Simulation summary

1. amorphous InGaZnO4 (cooled at 3 K/ps), O atom (bonded to 3 In and 1 Ga at 1.92 to 2.28 Å), defect-free, quenched sample 8: r2SCAN meta-GGA (remark: such values missed their lab check; a learned potential made the glass) quadrupole coupling C_Q of ¹⁷O -1.66 MHz, field-gradient asymmetry η 0.70